zinc-blende BP (space group No. 216), Hf_B center by DFT-r2SCAN -> shortest Hf–P bond length, q = +1 2.29 Å, magnitude of the Hf displacement from its lattice site for defect charge +1 0.88 Å, shortest Hf–P bond length, q = 0 2.29 Å, magnitude of the Hf displacement from its lattice site for defect charge 0 0.98 Å